First-principles data

CoNiCu2 (space group R3m), neutral Cu-on-Ni antisite, 36-atom cell by PBEsol -> average outward relaxation of the first-neighbor shell around the defect 0.012 Å, maximum displacement of a host atom from its unrelaxed position 0.015 Å
PdSe6Br2 (space group P-1), neutral vacancy on the Se sublattice (VSe) (site 3 of 3), 27-atom host supercell by r²SCAN+D3(BJ) -> average outward relaxation of the first-neighbor shell around the defect -0.518 Å, maximum displacement of a host atom from its unrelaxed position 1.184 Å
Ta3Nb2Fe (space group Cmmm), neutral vacancy on the Ta sublattice (VTa) (next to 4 Fe, 4 Nb and 6 Ta), 24-atom host supercell by r2SCAN -> average outward relaxation of the first-neighbor shell around the defect -0.019 Å, maximum displacement of a host atom from its unrelaxed position 0.095 Å
Nb4InSiC2 (space group P-6m2), neutral vacancy on the Nb sublattice (VNb) (site 2 of 2), 32-atom host supercell by r2SCAN -> average outward relaxation of the first-neighbor shell around the defect 0.021 Å, maximum displacement of a host atom from its unrelaxed position 0.123 Å